SnO [Pmn2_1] by r2SCAN+rVV10 => frequency of the highest phonon mode 629 1/cm, maximum ω_LO(Γ) 629 1/cm, arithmetic mean of the phonon frequencies 258 1/cm, first-moment Debye temperature 494 K, widest gap in the phonon density of states 54 1/cm, zero-point vibrational energy (ZPVE) 47.9 meV per atom [experimental value: SnO (P4/nmm): Debye temperature = 203 K (crystalline, from Mössbauer recoil-free fraction, Mössbauer spectroscopy)]
In2Cr2F7 [Cmmm] by r2SCAN+U+rVV10 (remark: has imaginary modes; may be too low, without LO-TO splitting) => frequency of the highest phonon mode 415 1/cm
Sr8AlRh3O16 [I-42m] by DFT-r2SCAN (remark: has imaginary modes; may be too low, without LO-TO splitting) => frequency of the highest phonon mode 754 1/cm
ZnGeO3 ilmenite by DFT-r2SCAN => frequency of the highest phonon mode 721 1/cm, maximum ω_LO(Γ) 709 1/cm, arithmetic mean of the phonon frequencies 388 1/cm, first-moment Debye temperature 745 K, widest gap in the phonon density of states 10 1/cm, zero-point vibrational energy (ZPVE) 72.2 meV per atom
Zn3BeO4 [I-42m] by DFT-r2SCAN => frequency of the highest phonon mode 790 1/cm, maximum ω_LO(Γ) 789 1/cm, arithmetic mean of the phonon frequencies 388 1/cm, first-moment Debye temperature 745 K, widest gap in the phonon density of states 112 1/cm, zero-point vibrational energy (ZPVE) 72.2 meV per atom
Heusler Co2ZrSn by DFT-r2SCAN => frequency of the highest phonon mode 243 1/cm, arithmetic mean of the phonon frequencies 173 1/cm, first-moment Debye temperature 331 K, widest gap in the phonon density of states 0 1/cm, zero-point vibrational energy (ZPVE) 32.1 meV per atom, c_v at 298 K 0.286 J/g·K
LiSrBO3 [P21/c] by DFT-r2SCAN => frequency of the highest phonon mode 1366 1/cm, maximum ω_LO(Γ) 1366 1/cm, arithmetic mean of the phonon frequencies 472 1/cm, first-moment Debye temperature 906 K, widest gap in the phonon density of states 292 1/cm, zero-point vibrational energy (ZPVE) 87.9 meV per atom
clinopyroxene ZnSiO3 by DFT-r2SCAN => frequency of the highest phonon mode 1125 1/cm, maximum ω_LO(Γ) 1125 1/cm, arithmetic mean of the phonon frequencies 461 1/cm, first-moment Debye temperature 885 K, widest gap in the phonon density of states 50 1/cm, zero-point vibrational energy (ZPVE) 85.8 meV per atom
Si2BP [I-42d] by DFT-r2SCAN => frequency of the highest phonon mode 795 1/cm, maximum ω_LO(Γ) 795 1/cm, arithmetic mean of the phonon frequencies 429 1/cm, first-moment Debye temperature 823 K, widest gap in the phonon density of states 148 1/cm, zero-point vibrational energy (ZPVE) 79.8 meV per atom
TiFeIrGa [F-43m] by DFT-r2SCAN (remark: may be too low, without LO-TO splitting) => frequency of the highest phonon mode 341 1/cm
KLi4Pd3F12 [Im-3] by DFT-r2SCAN (remark: may be too low, without LO-TO splitting) => frequency of the highest phonon mode 555 1/cm
BiSb3Se6 [P2_1/m] by r2SCAN+rVV10 => frequency of the highest phonon mode 218 1/cm, maximum ω_LO(Γ) 215 1/cm, arithmetic mean of the phonon frequencies 110 1/cm, first-moment Debye temperature 210 K, widest gap in the phonon density of states 0 1/cm, zero-point vibrational energy (ZPVE) 20.4 meV per atom
Ba2SnTe3 [P-3m1] by r2SCAN+rVV10 => frequency of the highest phonon mode 144 1/cm, maximum ω_LO(Γ) 144 1/cm, arithmetic mean of the phonon frequencies 78 1/cm, first-moment Debye temperature 149 K, widest gap in the phonon density of states 0 1/cm, zero-point vibrational energy (ZPVE) 14.5 meV per atom
Mg3B7O13F [R3c] by DFT-r2SCAN => frequency of the highest phonon mode 1432 1/cm, maximum ω_LO(Γ) 1432 1/cm, arithmetic mean of the phonon frequencies 639 1/cm, first-moment Debye temperature 1226 K, widest gap in the phonon density of states 147 1/cm, zero-point vibrational energy (ZPVE) 118.8 meV per atom
MgNi2F6 [P-31m] by r2SCAN+U => frequency of the highest phonon mode 550 1/cm, maximum ω_LO(Γ) 550 1/cm, arithmetic mean of the phonon frequencies 302 1/cm, first-moment Debye temperature 580 K, widest gap in the phonon density of states 0 1/cm, zero-point vibrational energy (ZPVE) 56.2 meV per atom
Cr3AlC2 [P6_3/mmc] by DFT-r2SCAN => frequency of the highest phonon mode 713 1/cm, arithmetic mean of the phonon frequencies 363 1/cm, first-moment Debye temperature 695 K, widest gap in the phonon density of states 99 1/cm, zero-point vibrational energy (ZPVE) 67.4 meV per atom, c_v at 298 K 0.552 J/g·K